{"compound": "PbSn₄", "space_group": "P3̄m1", "method": "LDA", "density of states within about 0.2 eV of the Fermi energy [states/eV per atom]": 0.526}
{"compound": "PtFe₂", "space_group": "P3̄m1", "method": "PBEsol", "density of states within about 0.2 eV of the Fermi energy [states/eV per atom]": 1.225, "spin polarisation of the electronic states near the Fermi level [%]": -75.65, "largest on-site spin moment [Bohr magnetons]": 2.879}
{"compound": "InB2N2Sb", "space_group": "P3m1", "method": "N12-SX", "density of states within about 0.2 eV of the Fermi energy [states/eV per atom]": 0.122}
{"compound": "Ni₂PdRhSi₂", "space_group": "P4mm", "system": "using the RhPdNi₂Ge₂ cell parameters", "method": "PBEsol", "density of states within about 0.2 eV of the Fermi energy [states/eV per atom]": 0.362}
{"compound": "GaNi₅P", "space_group": "P4/mmm", "system": "(100) plane strained biaxially by +1.6%", "method": "r2SCAN", "density of states within about 0.2 eV of the Fermi energy [states/eV per atom]": 0.178, "strain energy per atom [meV/atom]": 5.309, "⟨σ_∥⟩ (tension positive) [GPa]": 4.545}
{"compound": "Co₃Re", "space_group": "P6₃/mmc", "method": "LDA", "remark": "doubtful", "density of states within about 0.2 eV of the Fermi energy [states/eV per atom]": 1.207}
{"compound": "ScYSe", "space_group": "P4/nmm", "system": "biaxially strained by +1.6% in the (001) plane, cell otherwise fixed", "method": "LDA", "density of states within about 0.2 eV of the Fermi energy [states/eV per atom]": 0.903}
{"compound": "Ga₂CuAuLa", "space_group": "P4/nmm", "system": "(001) plane strained biaxially by +0.5%", "method": "r2SCAN", "density of states within about 0.2 eV of the Fermi energy [states/eV per atom]": 0.535, "⟨σ_∥⟩ (tension positive) [GPa]": 0.634}
{"compound": "Y₆C₂N", "space_group": "C2/m", "method": "LDA", "density of states within about 0.2 eV of the Fermi energy [states/eV per atom]": 0.922}
{"compound": "Ni₅Zn", "space_group": "R32", "method": "MS-B86bl", "density of states within about 0.2 eV of the Fermi energy [states/eV per atom]": 1.151, "spin polarisation of the electronic states near the Fermi level [%]": -65.13, "largest on-site spin moment [Bohr magnetons]": 0.570}
{"compound": "InLa₃Mg₂", "space_group": "Cmmm", "method": "MS0", "density of states within about 0.2 eV of the Fermi energy [states/eV per atom]": 0.960}
{"compound": "Cu₆NiNb₂Ti", "space_group": "P4mm", "method": "SCAN", "density of states within about 0.2 eV of the Fermi energy [states/eV per atom]": 0.723}